DFT results

At the revTPSS level, a neutral native Ta interstitial (Ta(i)) in La2TaN3O (Immm) (35-site supercell, all Δμ = 0 relative to the elemental phases) (remark: doubtful: it includes the strain energy of another functional's geometry) shows a formation energy of 3.76 eV.
At the HSE06 level, a neutral Se vacancy (V(Se)) (site 6 of 6) in Pb5Sn2Se6Te (P1) (28-site supercell, all Δμ = 0 relative to the elemental phases) (remark: doubtful: it includes the strain energy of another functional's geometry) shows a formation energy of 2.28 eV.